Simulation summary

| formula | space group | case | method | remark | result |
|---|---|---|---|---|---|
| V2AlC | P63/mmc | Si on V's site | RPBE on r²SCAN geometries | not checked against measurements | Si impurity formation energy, referenced to bulk Si and bulk V 2.73 eV |
| rhombohedral LaAlO$_3$ | R$\bar{3}$c, no. 167 | H interstitial defect (H$_\text{i}$), charge +1 | r²SCAN | - | O Bader charge (one atom, 1.0 Å from the defect center) -1.48 e; O Bader charge (one atom, 1.7 Å from the defect center) -1.54 e; Al Bader charge (one atom, 2.0 Å from the defect center) 2.51 e; O Bader charge (one atom, 2.2 Å from the defect center) -1.56 e; Al Bader charge (one atom, 2.4 Å from the defect center) 2.52 e; average Bader charge of 2 La atoms 2.4 Å from the defect center 2.13 e |
| Cu at the Σ13 (31-40)[0001] symmetric tilt grain boundary in hcp Ru | - | substituting for Ru 0.6 Å from the boundary plane, one solute atom per 0.83 nm² | r²SCAN | this method missed its lab check | E$_{seg}$ vs. substitutional solute in bulk Ru (E$_{seg}$ < 0: segregation favored) -0.72 eV |
| an isolated pair of neutral S and I atoms | - | lowest electronic state found | scalar-relativistic r²SCAN | - | HOMO eigenvalue at an interatomic distance of 0.6 Å -3.16 eV; HOMO eigenvalue at an interatomic distance of 0.7 Å -3.82 eV; HOMO eigenvalue at an interatomic distance of 0.8 Å -3.92 eV; HOMO eigenvalue at an interatomic distance of 0.9 Å -3.09 eV; HOMO eigenvalue at an interatomic distance of 1 Å -3.40 eV; HOMO eigenvalue at an interatomic distance of 1.1 Å -3.49 eV |
| amorphous In2O3 | - | In atom (bonded to 6 O; 3.66 Å from the defect) at an O vacancy (charge 0; the missing O was bonded to 3 In; nearest metals In at 1.9 Å, In at 2.4 Å, In at 3.1 Å, In at 3.7 Å and In at 3.8 Å) | r²SCAN | such values missed their lab check, which had only other elements; a learned potential made the glass; the structure isn't a minimum in HSE06; it may ionize in a larger cell; includes a lasting rearrangement of the glass | ¹¹⁵In quadrupolar coupling constant C_Q -153 MHz; quadrupolar asymmetry parameter η$_Q$ 0.72 |
| reduced-density amorphous SiO$_2$ | - | one CH4 molecule | r²SCAN on r²SCAN+rVV10 geometries | not checked against measurements; the glass is a bond-switching model | median lowest-site insertion energy E$_{ins}$ (5 cells, free-gas reference, negative = bound) -0.09 eV |
| bare, unpassivated (001) surface of the C54 polymorph of TiSi$_2$ | - | Cl atom (bonded to Si) of intact adsorbed SiHCl3, coverage 0.64 per nm² | RPBE ΔSCF on r²SCAN+rVV10 geometries | not checked against measurements; the thin slab distorts; the surface is metastable, as it has a lower form; at best metastable, as a reacted form is lower; a charge-transfer final state, so the main line may lie higher | Cl 2p3/2 XPS chemical shift referenced to Cl bonded to Si in the free SiHCl$_3$ molecule after addition of the adsorbate-free surface's work function -1.83 eV |
| the reaction CH3NHC* → CH2NHC* + H* on Si-terminated CoSi2(111) | - | - | r²SCAN+rVV10//rev-vdW-DF2 | the same calculation in rev-vdW-DF2 missed its lab check | transition-state energy relative to the adsorbed reactant 1.58 eV |
| amorphous In-Ga-O with In:Ga = 1:2 | - | H atom (neighbours Ga at 1.68 Å (which has 4 O), Ga at 1.70 Å (4 O); nearest O at 2.47 and 2.52 Å) at an O vacancy holding one H (charge 0; as H on metal; the missing O was bonded to 1 In and 2 Ga; nearest metals Ga at 1.6 Å, Ga at 1.7 Å, In at 2.9 Å, Ga at 3.1 Å and Ga at 3.2 Å) | LAK on r²SCAN geometries | not checked against measurements; a learned potential made the glass; this form is never the stable one in HSE06 | isotropic hyperfine constant A$_{iso}$ of ¹H 7.3 MHz; weakest principal hyperfine coupling to the hydrogen-1 nucleus 6.5 MHz; intermediate-magnitude principal value of the ¹H hyperfine tensor 6.7 MHz; ¹H HFCC (largest-magnitude principal component) 8.7 MHz |
| reaction Mo((CH3)3CN)2* + O* → Mo(CH3C(CH2)(CH3)N)((CH3)3CN)* + OH* on Mo(321) | - | - | RPBE//rev-vdW-DF2 | - | E$_a$ relative to separately adsorbed reactants 1.10 eV |
| monoclinic P21/c Hf$_{0.25}$Zr$_{0.75}$O$_2$ | - | stress-free, one quasi-random Zr24Hf8O64 cell | HSE06 on r²SCAN+rVV10 geometries | not checked against measurements | E$_{HOMO}$ − E$_{HOMO}$(polar Pca2_1 phase), anion-aligned 0.01 eV; conduction band edge relative to that of the polar Pca21 phase, with levels aligned at the anions -0.30 eV |
| diamond cubic Si | - | vanadium interstitial defect | HSE | a lower state may be missing; less sure for a partly filled d or f shell; this method missed its lab check | (2+/+) thermodynamic transition level above the valence band edge 0.41 eV; (2+/+) thermodynamic transition level below the conduction band edge 0.73 eV; (+/0) thermodynamic transition level above the valence band edge 1.06 eV; (+/0) thermodynamic transition level below the conduction band edge 0.08 eV |
| monoclinic ordered In$_{0.125}$Al$_{0.875}$N | Cm, no. 8 | B atom occupying a N lattice site (B$_\text{N}$), an ordered alloy, on the 2a site with 4 Al neighbours at a mean 1.94 Å | DD-RSH-CAM | - | (−/2−) thermodynamic transition level above the valence band edge 3.89 eV; (−/2−) thermodynamic transition level below the conduction band edge 1.34 eV |
| amorphous Si3N4 with 4.3 NH2 and 4.3 NH per nm², carrying the product of N-H* + Ru(EtCp)2 → N-Ru(EtCp)* + EtCpH | - | reaction Ru(EtCp)* + H2 → RuH(EtCp)* + H* (with that H on an atom that held the fragment), 1.16 nm² cell | r²SCAN+rVV10 | its edge-sharing tetrahedra may be unusually reactive; one patch of a glass that a learned potential made; the precursor's own reaction is doubtful; the reference surface relaxed to a lower form; the slab has a lower form | H-N distance of the bond formed in the reaction, in the product geometry 1.02 Å; Ru-H distance of the bond formed in the reaction, in the product geometry 1.66 Å |
| surface step RhF$_6$* + B* → RhF$_5$* + BF* on the (111) face of rhodium | - | - | harmonic transition-state theory on optB88-vdW//rev-vdW-DF2 | the same calculation in rev-vdW-DF2 missed its lab check on barriers | log10 of the forward rate constant in s⁻¹ at 200 °C, per site at unit coverages 7.2; log10 of the forward rate constant in s⁻¹ at 300 °C, per site at unit coverages 8.1; log10 of the forward rate constant in s⁻¹ at 400 °C, per site at unit coverages 8.7; log10 k$_b$ (s⁻¹ per site, unit coverages) at 300 °C -19.8 |
| orthorhombic LuRuB$_2$ | Pnma, no. 62 | r2SCAN structure, axes b < a < c | HSE06 + Boltzmann transport with a constant mean free path | the same calculation in r2SCAN missed its lab check | ordinary R$_H$ (B ∥ a, B → 0, 295 K) 3.71 ×10⁻¹⁰ m³/C; weak-field ordinary Hall coefficient at 295 K with the magnetic field along the b axis 8.32 ×10⁻¹⁰ m³/C; normal Hall coefficient at 295 K in a weak magnetic field parallel to c (negative for n-type conduction) 4.75 ×10⁻¹⁰ m³/C; direction-averaged ordinary low-field Hall coefficient R$_H$ at 295 K (negative for electrons) 5.59 ×10⁻¹⁰ m³/C |